DFT results

[r2SCAN] Hf2ZnGe2 (space group C2/m): interband ε2 (3 eV) = 17, interband ε2 (5 eV) = 12
[r2SCAN] ScRuCu4 (space group F-43m): interband ε2 (3 eV) = 15, interband ε2 (5 eV) = 5.6
[r2SCAN] CaFeAl3 (space group Pm-3m, no. 221): interband ε2 (0.5 eV) = 11, interband ε2 (0.75 eV) = 7.8, interband ε2 (1 eV) = 6.4, interband ε2 (1.25 eV) = 5.6, interband ε2 (1.5 eV) = 8.2, interband ε2 (2 eV) = 14
[r2SCAN] Zr2Ni3PtSi4 (space group P-4m2): interband ε2 (0.5 eV) = 36, interband ε2 (0.75 eV) = 28, interband ε2 (1 eV) = 24, interband ε2 (1.25 eV) = 22, interband ε2 (1.5 eV) = 19, interband ε2 (2 eV) = 20